Crystal  Symmetry  System  Method  Remark  Result
Si-doped layered hexagonal Al0.75Sc0.25N with charge-compensating cation vacancies (Si on 6.25%, vacancies on 2.08% of cation sites), layers held flat  -  clamped to the wurtzite phase's (0001) plane at -1% biaxial strain, one quasi-random Al32Sc12Si3N48 cell  HSE06 on r2SCAN+rVV10 geometries  not checked against measurements  highest filled level relative to the wurtzite film's (aligned at the anions) 0.51 eV; lowest empty level relative to the wurtzite film's (aligned at the anions) -0.41 eV
[VO(H3SiO4)(H2O)4]⁺(aq)  -  distorted octahedral, doublet, ligand bound by 1 O, protonated at O ×3; ligand, in any protonation state: silicate  ωB97M-V/SMD//B3LYP-D4 with no outer waters  -  Wiberg bond order from V to the ligand's O 0.60; Wiberg bond order from V to oxo 2.08; lowest Wiberg bond order from V to water 0.16; highest Wiberg bond order from V to water 0.34
La-substituted polar orthorhombic HfO2 with La on 6.25% of cation sites and 1.56% of the O sites vacant to compensate it  -  (001) film at -3% biaxial strain, one quasi-random Hf30La2O63 cell, uniform polarization reversal with the polar and spacer layers swapping roles  DFT (r2SCAN)  the same calculation in r2SCAN+rVV10 missed its lab check; real films switch at far lower fields  intrinsic coercive field from the path's steepest slope (forward) 14.7 MV/cm; intrinsic coercive field from the path's steepest slope (backward) 7.5 MV/cm
ordered Hf0.5Zr0.5O2  Pc  (W_Hf + Al_Zr) complex, polar orthorhombic phase, Hf and Zr in alternate (001) planes, charge -2, spin 3/2, about C1 symmetry, nucleus: O with 1 Hf at 2.10 Å, 1 W at 2.10 Å and 1 Zr at 2.11 Å, 2.1 Å from the atom with the most spin  PBEsol on HSE06 geometries  the sign means little, as η is near 1  quadrupole coupling eQVzz/h of ¹⁷O -2.06 MHz
rutile tin(IV) oxide  -  Va_Sn-mediated Ta_Sn diffusion, path: the lowest for long-range travel along one line, charge -3  DFT (r2SCAN)  not checked against measurements  migration barrier 3.79 eV; migration volume (positive if pressure raises the barrier) 0.8 Å³; slope of the migration barrier with tensile biaxial strain in the (001) plane -43 meV/%; slope of the migration barrier with tensile strain under uniaxial stress along [100] (minimum over orientations) -108 meV/%; slope of the migration barrier with tensile strain under uniaxial stress along [100] (maximum over orientations) 91 meV/%
bulk AlP (F-43m) in which Zn substitutes for 6.25% of the Al (N_Zn = 1.5×10²¹ cm⁻³)  -  periodic array of neutral dopants, at the undoped r2SCAN lattice, no spin-orbit coupling  DFT (r2SCAN)  not checked against measurements  Fermi level below the valence band edge 0.175 eV; Fermi level below the conduction band edge 2.051 eV
ScAl  Pm-3m  free-standing [100] nanowire (d = 1.32 nm), 24 atoms per repeat, as Al12Sc12  PBEsol on rescaled r2SCAN geometries  this method missed its lab check on elements' work functions  work function 3.61 eV
niobium cluster (n = 2) on a bare MgO(100) substrate  -  lowest flat-lying form  r2SCAN+rVV10  -  shortest Nb-Nb distance within the cluster 2.13 Å; shortest distance to a surface O atom 2.23 Å; net Bader charge on the cluster -0.05 e; net Hirshfeld spin moment on the cluster 0.0 μB; adhesion energy against the free cluster frozen in this shape (positive if bound) 2.84 eV
diamond-cubic Ge  Fd-3m  C on Ge's site next to a vacancy of Ge, at the measured lattice, charge -3, C3v symmetry, local vibrational mode: the only one, 2-fold degenerate  DFT (r2SCAN)  a nearby empty level may soften the modes too much  isotope shift of the harmonic wavenumber (¹³C in place of ¹²C at the defect's C) -23.2 cm-1
amorphous Ga-Zn oxide (Ga:Zn = 1:1)  -  O atom (neighbours Ga at 1.81 Å (which has 4 O), Zn at 1.87 Å (3 O), Zn at 1.93 Å (4 O); 3.08 Å from the defect) at an O vacancy (charge +2; the missing O was bonded to 3 Ga; nearest metals Ga at 1.8 Å, Ga at 2.2 Å, Ga at 2.5 Å, Zn at 2.9 Å and Zn at 3.8 Å)  r2SCAN with half a core hole  such values missed their lab check; a learned potential made the glass; includes a lasting rearrangement of the glass  shift of the onset of the O K-edge absorption (relative to the same atom without the defect) -0.10 eV; shift of the centroid of the O K-edge absorption (relative to the same atom without the defect) 0.09 eV
alpha-quartz SiO2  P3221  B on Si's site next to Zr on Si's site, charge 0, spin 1/2, about C1 symmetry  PBEsol on HSE06 geometries  -  net spin on all the B atoms -0.01 electrons; net spin on all the O atoms 1.00 electrons; net spin on all the Si atoms 0.00 electrons; net spin on all the Zr atoms 0.01 electrons
argutite (germanium(IV) oxide)  -  Mo_Ge, net spin 0 μB at charge +2 and 1 μB at charge +1  DFT (r2SCAN)  such values missed their lab check  relaxation energy (charge +2, from the geometry of charge +1) 0.76 eV; Huang Rhys factor (charge +2, from the geometry of charge +1) 17; effective phonon energy (charge +2, along the +2/+1 configuration coordinate) 33 meV; relaxation energy (charge +1, from the geometry of charge +2) 0.93 eV; Huang Rhys factor (charge +1, from the geometry of charge +2) 20; effective phonon energy (charge +1, along the +2/+1 configuration coordinate) 36 meV
Mo (molybdenum)  Im-3m  periodically ordered alloy containing 1 Ti_Mo per 16 Mo lattice sites, neutral Mo15Ti cell of symmetry Pm-3m  DFT (r2SCAN)  good to about 1 Å³  volume change per Ti atom (from the pure host) -0.1 Å³
interstitial H near the interface of SiO2 on relaxed Si0.5Ge0.5(001)  -  0.3 Å into the Si0.5Ge0.5 from interface 1, bonded to 2 Si at charge +1, bonded to 1 Si at charge -1  hybrid DFT (HSE06)  one site in one model  net spin moment (charge state -1) 0.00 μB; length of the H atom's shortest bond, to Si (charge state -1) 1.520 Å; intrinsic atomic orbital (IAO) charge of the H atom (charge state -1) -0.19 e
amorphous InGaZnO_x (In/Ga/Zn molar ratio 2/1/2)  -  O atom (bonded to 4 In at 2.12 to 2.53 Å), defect-free, quenched sample 7  HSE06 on r2SCAN geometries  such values missed their lab check; a learned potential made the glass  quadrupole coupling C_Q of ¹⁷O -3.87 MHz
YAG (yttrium aluminium garnet)  Ia-3d  Fe_Y  hybrid DFT (HSE06)  less sure for a partly filled d or f shell; the carriers may be the host's own; a charge may not be stable; the host's gap may be too narrow; this method missed its lab check  transition level above valence band (+2/+1) 0.36 eV; transition level below conduction band (+2/+1) 5.93 eV
reaction N2* → 2 N* on Al-terminated D023-ZrAl3(110)  -  -  harmonic transition-state theory on optB88-vdW//rev-vdW-DF2  the same calculation in rev-vdW-DF2 missed its lab check on barriers  log10 of the forward rate constant in s⁻¹ (200 °C) 10.8; log10 of the forward rate constant in s⁻¹ (300 °C) 11.3; log10 of the forward rate constant in s⁻¹ (400 °C) 11.5; log10 of the backward rate constant in s⁻¹ (300 °C, per site at unit coverages) -9.0; log10 of the reaction probability per collision from the gas (300 °C) 0.0
SiC (carborundum)  F-43m  Si-site Cu in the core of the 90° Si-core Shockley partial, Burgers vector 1/6⟨112⟩, line along ⟨110⟩, glide plane (111), core structure: glide set, with the double-period reconstruction, one defect per 12.3 Å of line  DFT (r2SCAN)  -  distance from Cu to its nearest atom (in the bulk, charge 0) 2.00 Å; Löwdin charge of Cu (in the bulk, charge 0) 1.11 e; Hirshfeld moment of Cu (in the bulk, charge 0) 0.74 μB; relaxation volume (in the bulk, charge 0) 3.1 Å³
freestanding 2H-phase WS2 monolayer with one W atom replaced by Ta under 2% in-plane biaxial compression  -  -  r2SCAN+rVV10  depends on the cell's size; not checked against measurements  formation energy when neutral (from bcc Ta and bcc W) -0.38 eV
perovskite SrZrO3 with 1 Na for Sr and 1 F for O in 8 formula units  -  lowest arrangement found, stress-free, space group Pm, pseudocubic axes a ≤ b ≤ c, single domain at 0 K and fixed strain  r2SCAN+rVV10 with PBEsol's Born charges and ε∞  this method missed its lab check; the cell is polar, so this may be a frozen ferroelectric's response; its force constants are noisier than usual  mean static permittivity 34.0; static permittivity along a 36.2; static permittivity along b 30.9; static permittivity along c 34.9
hexagonal La2O3  P-3m1  Al on La's site next to a vacancy of O, charge -1, at a 4-fold site of O, C1 but nearly Cs symmetry, atom: the defect's Al, with 3 O as neighbours  DFT (r2SCAN)  -  single-atom (Einstein) wavenumber (stiffest axis, with all other atoms held) 412 cm-1; single-atom (Einstein) wavenumber (middle axis, with all other atoms held) 370 cm-1; single-atom (Einstein) wavenumber (softest axis, with all other atoms held) 345 cm-1
bilayer of GaSe-type GaInSe2 (Se-In-Ga-Se from the bottom) on SnSe2 in AbC AccA stacking  -  sites lettered from the bottom, anions in capitals, strained to a common lattice  optB86b-vdW  not checked against measurements; sensitive to the choice of valence shells  interlayer spacing between the facing atomic planes 3.038 Å
F-doped amorphous Ga-Zn-O (one F_O, Ga:Zn = 2:1)  -  mean over sites  HSE06 (relaxed in HSE06)  a learned potential made the glass; not checked against measurements; a lower hop is often missed; one hop doesn't show how mobile it is  lowest single-hop barrier (charge +1, F moves to another place) 1.57 eV
decomposition step of surface-bound cyclic CH(O)CHCHCH2CHCH to cyclic CH(O)CHCHCHCHCH plus adsorbed H on Ir(100)  -  -  harmonic transition-state theory on rev-vdW-DF2  this method missed its lab check on barriers  log10 of the forward rate constant in s⁻¹ (200 °C) 8.3; log10 of the forward rate constant in s⁻¹ (300 °C) 9.2; log10 of the forward rate constant in s⁻¹ (400 °C) 9.8; log10 of the backward rate constant in s⁻¹ (300 °C, per site at unit coverages) 4.0